Computed values

With r²SCAN+rVV10 and r²SCAN, we obtain for orthorhombic AlInS3 (space group Cmc2_1, #36) an elastic stiffness C11 of 119 GPa, an elastic stiffness C12 of 20.7 GPa, an elastic stiffness C13 of 32.6 GPa, an elastic stiffness C22 of 39.4 GPa, an elastic stiffness C23 of 12.4 GPa and an elastic stiffness C33 of 126 GPa.

Calculations on tetragonal N4WZn3 (space group I-42m, #121) with DFT (r2SCAN) yield an elastic stiffness C11 of 226 GPa, an elastic stiffness C12 of 130 GPa, an elastic stiffness C13 of 134 GPa, an elastic stiffness C33 of 221 GPa, an elastic stiffness C44 of 87.8 GPa and an elastic stiffness C66 of 90.7 GPa.